DFT results

transition-state theory on optB88-vdW//r2SCAN+rVV10 predicts that the reaction O-H* + Hf(NMe2)4 → O-Hf(NMe2)3* + HNMe2 (Hf(NMe2)4 = tetrakis(dimethylamido)hafnium) at a full inhibitor layer of tris(dimethylamino)(methyl)silane (bound by SiMe(NMe2)3 + H* → SiC5H15N2* + C2H7N; 1.4 per nm²), less one molecule per cell, on OH-terminated amorphous SiO₂ (4.1 OH nm⁻²) (10 Pa gas pressure, 1.45 nm² cell) (remark: not checked against measurements; an upper limit; one patch of a glass that a learned potential made; other bonds change too; the slab has a lower form; with estimated vibrations) has an activation energy from the local Arrhenius slope for gaseous product desorption at 250 °C of 0.69 eV and a log10 of the first-order rate constant for desorption of the gaseous product in s⁻¹ at 250 °C of 10.2. transition-state theory on rev-vdW-DF2//r2SCAN+rVV10 gives the reaction O-H* + Mo(NtBu)2(NMe2)2 → O-Mo(NtBu)2(NMe2)* + HNMe2 (Mo(NtBu)2(NMe2)2 = bis(tert-butylimido)bis(dimethylamido)molybdenum) on amorphous MoO₃ with an OH density of 4.1 nm⁻², as a model of native Mo oxide (10 Pa gas pressure, 1.46 nm² cell) (remark: not checked against measurements; an upper limit; one patch of a glass that a learned potential made) an activation energy from the local Arrhenius slope for gaseous product desorption at 250 °C of 0.57 eV and a log10 of the first-order rate constant for desorption of the gaseous product in s⁻¹ at 250 °C of 11.8. transition-state theory on ωB97M-V//r2SCAN+rVV10 gives the reaction [C4H10O3P]* + Ru(tmm)(CO)3 → [C4H10O3P]Ru(tmm)(CO)2* + CO (Ru(tmm)(CO)3 = tricarbonyl(trimethylenemethane)ruthenium) at a full inhibitor layer of butylphosphonic acid (bound by BuPO3H2 + OH* → PC4H10O3* + H2O; 3.3 per nm²), less one molecule per cell, on OH-terminated amorphous HfO₂ (6.7 OH nm⁻²) (10 Pa gas pressure, 1.19 nm² cell) (remark: not checked against measurements; one patch of a glass that a learned potential made; the separated products may be too high; with estimated vibrations) an activation energy from the local Arrhenius slope for gaseous product desorption at 250 °C of 0.10 eV and a log10 of the first-order rate constant for desorption of the gaseous product in s⁻¹ at 250 °C of 12.9. transition-state theory on r2SCAN+rVV10 predicts that the reaction [CHO2]* + HfCl4 → Cl* + [CHO2]HfCl3 at a full inhibitor layer of HCOOH (bound by HCOOH + NH2* → CHO2* + NH3; 4.3 per nm²), less one molecule per cell, on a-Si₃N₄ surface bearing 4.3 NH₂ groups and 4.3 NH groups per nm² (10 Pa gas pressure, 1.16 nm² cell) (remark: not checked against measurements; its edge-sharing tetrahedra may be unusually reactive; one patch of a glass that a learned potential made; the slab has a lower form; with estimated vibrations) has an activation energy from the local Arrhenius slope for gaseous product desorption at 250 °C of 1.15 eV, a log10 of the attempt frequency for desorption of the volatile product in s⁻¹ at 250 °C of 18.8 and a log10 of the first-order rate constant for desorption of the gaseous product in s⁻¹ at 250 °C of 7.8. transition-state theory on rev-vdW-DF2//r2SCAN+rVV10 predicts that the reaction Ru(chd)(CO)3 → Ru(chd)(CO)2* + CO (Ru(chd)(CO)3 = tricarbonyl(1,3-cyclohexadiene)ruthenium) on OH-terminated amorphous Al₂O₃ (7.2 OH nm⁻²) (10 Pa gas pressure, 1.11 nm² cell) (remark: not checked against measurements; one patch of a glass that a learned potential made; other bonds change too; the slab has a lower form) has an activation energy from the local Arrhenius slope for gaseous product desorption at 250 °C of 0.13 eV and a log10 of the first-order rate constant for desorption of the gaseous product in s⁻¹ at 250 °C of 12.9. transition-state theory on rev-vdW-DF2//r2SCAN+rVV10 predicts that the reaction C3H9OSi* + H* → C3H10OSi at a full inhibitor layer of (dimethylamino)trimethylsilane (bound by SiMe3(NMe2) + H* → SiC3H9* + C2H7N; 2.8 per nm²) on Cu₂O(100) surface bearing 5.6 bridging OH groups per nm², representing the native oxide of copper (slab cell with a surface area of 1.43 nm²) (remark: r2SCAN+rVV10 missed its lab check on layers' densities and losses; with estimated vibrations) has an activation energy from the local Arrhenius slope for gaseous product desorption at 250 °C of 0.82 eV and a log10 of the first-order rate constant for desorption of the gaseous product in s⁻¹ at 250 °C of 10.3. transition-state theory on r2SCAN+rVV10 predicts that the reaction O-H* + MoF6 → O-MoF5* + HF (with that O pulled off the surface in the product's settled form) on amorphous TiO2 with 4.1 OH per nm² (1.46 nm² cell, gas at 10 Pa) (remark: not checked against measurements; one patch of a glass that a learned potential made; with estimated vibrations) has an activation energy from the local Arrhenius slope for gaseous product desorption at 250 °C of 0.38 eV, a log10 of the attempt frequency for desorption of the volatile product in s⁻¹ at 250 °C of 15.5 and a log10 of the first-order rate constant for desorption of the gaseous product in s⁻¹ at 250 °C of 11.9. transition-state theory on r2SCAN+rVV10 predicts that the reaction [C6H6N]* + MoOCl4 → Cl* + [C6H6N]MoOCl3 at a full inhibitor layer of aniline (bound by aniline → C6H6N* + ½ H2; 4.5 per nm²) on bare TiN(100) (1.78 nm² cell, gas at 10 Pa) (remark: not checked against measurements; other bonds change too; with estimated vibrations) has an activation energy from the local Arrhenius slope for gaseous product desorption at 400 °C of 1.33 eV, a log10 of the attempt frequency for desorption of the volatile product in s⁻¹ at 400 °C of 20.0 and a log10 of the first-order rate constant for desorption of the gaseous product in s⁻¹ at 400 °C of 10.0. transition-state theory on rev-vdW-DF2//r2SCAN+rVV10 gives the reaction [C4H9S]* + MoCl5 → Cl* + [C4H9S]MoCl4 at a full inhibitor layer of butanethiol (bound by BuSH + OH* → C4H9S* + H2O; 3.0 per nm²), less one molecule per cell, on hydroxylated monoclinic ZrO2(-111), with 4.5 bridging OH per nm² (1.33 nm² cell, gas at 10 Pa) (remark: not checked against measurements; in the adsorbed product the ligand only bridges to the surface; with estimated vibrations) an activation energy from the local Arrhenius slope for gaseous product desorption at 400 °C of 1.49 eV and a log10 of the first-order rate constant for desorption of the gaseous product in s⁻¹ at 400 °C of 8.4. transition-state theory on HSE06-D3(BJ)//r2SCAN+rVV10 gives the reaction O-H* + Hf(MeCp)2Me(OMe) → O-Hf(MeCp)2(OMe)* + CH4 (Hf(MeCp)2Me(OMe) = methoxo(methyl)bis(methylcyclopentadienyl)hafnium) on OH-terminated amorphous Ta₂O₅ (4.7 OH nm⁻²) (10 Pa gas pressure, 1.27 nm² cell) (remark: not checked against measurements; one patch of a glass that a learned potential made; the slab has a lower form) an activation energy from the local Arrhenius slope for gaseous product desorption at 250 °C of 0.13 eV and a log10 of the first-order rate constant for desorption of the gaseous product in s⁻¹ at 250 °C of 12.1.